DFT results

Q: What does r²SCAN give for Ba3LaInO6 (R-3c)?
A: The electron band mass is 0.77 m_0.

Q: What does r²SCAN+U+rVV10 give for CaMn₂Cl₆ (C2/m)?
A: The electron band mass is 1.90 m_0.

Q: What does r²SCAN+U give for Mg₃VO₄ (Cmmm)?
A: The electron band mass is 0.38 m_0.

Task: estimate the r²SCAN+rVV10 result for ordered AlSI₀.₅Br₀.₅ (Cm).
Answer: electron band mass 0.58 m_0

Task: estimate the r²SCAN result for Li₂Cu₂TeO₆ (C2/m).
Answer: electron band mass 20.00 m_0

Task: estimate the r²SCAN+rVV10 result for TiAt2Br (Amm2).
Answer: electron band mass 3.50 m_0

Q: What does r²SCAN+rVV10 give for Cs2SrCdSb2 (Pmc21)?
A: The electron band mass is 0.29 m_0.

Q: What does r²SCAN+rVV10 give for CsTl₂F₃ (Pmc2₁)?
A: The electron band mass is 0.53 m_0.